Computed values

formula & system & theory & remark & vertical charge transition level (charge -1 to 0) above the valence-band maximum of 4H-SiC [eV] & relaxation energy after the vertical transition from charge -1 to 0 [eV] & mass-weighted atomic displacement on charge capture or emission, ΔQ (0/-1) [amu^½ Å] \\
\hline
Si-site C near the boundary between SiO2 and polar-face 4H-SiC & interface 2, 4H-SiC (000-1) (C face)/amorphous SiO2, d = 5.2 Å into the SiO2, site bonded to 4 O atoms & HSE06 & one site in one model; one charge is only metastable; this method missed its lab check; includes rebonding & 0.54 & 4.85 & 10.3 \\